[transition-state theory on rev-vdW-DF2//r2SCAN+rVV10] clean (0001) surface of ruthenium, reaction C3H7O* → C3H6O + H* at a full inhibitor layer of isopropanol (bound by iPrOH → C3H7O* + ½ H2; 3.8 per nm²), 1.57 nm² periodic slab model (remark: r2SCAN+rVV10 missed its lab check on layers' densities and losses): Arrhenius-form activation energy for release of the gaseous product from the surface at 250 °C = 0.65 eV, log10 k in s⁻¹ for the product desorption step at 250 °C = 11.1